amorphous Ga0.6Ge0.4O1.7 on GaN
functional: r2SCAN with hybrid band edges
remark: a learned potential made the glass; this method failed a lab check: barrier for electrons
conduction band lineup (insulator measured from the semiconductor): 0.851 eV

GaN covered by a-B0.6Hf0.4O1.7
functional: r2SCAN with hybrid band edges
remark: a learned potential made the glass; this method failed a lab check: barrier for electrons
conduction band lineup (insulator measured from the semiconductor): 3.027 eV

NiGe deposited on diamond(111)
functional: r2SCAN with HSE06 band edges
remark: this method failed its lab check
n-type barrier height: 4.33 eV
p-type barrier height: 0.96 eV

Re(10-10) (P63/mmc) on a RbLaS2(10-14) (R-3m) substrate
functional: r2SCAN+rVV10 with HSE06 band edges
remark: this method failed a lab check: a barrier's change between two metals on one substrate
n-type barrier height: 0.59 eV
p-type barrier height: 2.84 eV

interface between Ag(001) and Hf-terminated SrHfO3(010)
functional: r2SCAN+rVV10 with HSE06 band edges
n-type barrier height: 2.56 eV

interstitial O at the NiGe(001)/Ge(001) interface, 1.03×10¹⁴ per cm²
functional: DFT-HSE06
remark: another sort of site lies lower; the Fermi level reaches a band edge; an idealized interface; the same calculation in r2SCAN failed its lab check
Schottky barrier height for electrons: 0.68 eV
SBH for holes: 0.06 eV

YGe deposited on AlGaN2(0001)
functional: r2SCAN with HSE06 band edges
remark: this method failed its lab check
n-type barrier height: 1.58 eV
p-type barrier height: 2.60 eV

Ni3B(011) (Pnma) on a RbTmO2(10-14) (R-3m) substrate
functional: r2SCAN+rVV10 with HSE06 band edges
remark: this method failed a lab check: a barrier's change between two metals on one substrate; 4f levels left out
n-type barrier height: 1.88 eV
p-type barrier height: 3.24 eV